{"formula": "a-InGaZnO4", "case": "O atom (bonded to 1 In, 1 Ga and 1 Zn at 1.81 to 2.08 Å), pristine structure from quench run 6", "xc": "HSE06 on r²SCAN geometries", "remark": "such values missed their lab check; a learned potential made the glass", "C_Q (e²qQ/h) of ¹⁷O [MHz]": -3.29}